First-principles data

the reaction Si2H6* → 2 SiH3* on Si-terminated Mo3Si(110) precovered with 7.4 Br per nm², 1.35 nm² cell
functional: r2SCAN+rVV10//rev-vdW-DF2
remark: the same calculation in rev-vdW-DF2 missed its lab check on clean surfaces' barriers; the layer rearranges into a higher form than its reference, and a lower one may exist; an adsorbed state may be short-lived; the saddle has no imaginary mode on a rigid slab; the saddle is mainly another motion than the bond's breaking
reverse activation barrier from the separately adsorbed products: 2.67 eV

the reaction CH3CH2I* → CH3CHI* + H* on Ir(111) precovered with 4.8 I per nm², 1.03 nm² cell
functional: r2SCAN+rVV10//rev-vdW-DF2
remark: the same calculation in rev-vdW-DF2 missed its lab check on clean surfaces' barriers; an adsorbed state may be short-lived
reverse activation barrier from the separately adsorbed products: 0.84 eV

splitting of surface-bound SiCl2 into surface-bound SiCl and Cl on the Co/Si-terminated (100) face of CoSi already carrying 10.2 adsorbed oxygen atoms per square nanometer, slab area 1.17 × 10⁻¹⁴ cm² per cell
functional: r2SCAN+rVV10//rev-vdW-DF2
remark: the same calculation in rev-vdW-DF2 missed its lab check on clean surfaces' barriers; the surface itself rearranges; the energy of spin polarization is rev-vdW-DF2's; the layer rearranges into a lower form than its reference; an adsorbed state may be short-lived; the saddle has no imaginary mode on a rigid slab; counts from the reactant's rearranged layer; may include a further rebuilding of the surface; the slab's lower magnetic state isn't used
reverse activation barrier from the separately adsorbed products: 0.09 eV

surface reaction SiH2I2* → SiH2I* + I* on silicon-terminated TaSi2(10-12) precovered with 7.9 CH3/nm², slab area 1.53 × 10⁻¹⁴ cm² per cell
functional: rev-vdW-DF2
remark: this method missed its lab check on clean surfaces' barriers; the surface itself rearranges; an adsorbed state may be short-lived; the layer rearranges into a higher form than its reference, and a lower one may exist; the layer has a lower arrangement that the search missed; a lower path, on which other bonds change too, may exist; the barrier may be too low, as DFT didn't follow the whole path
reverse activation barrier from the separately adsorbed products: 2.60 eV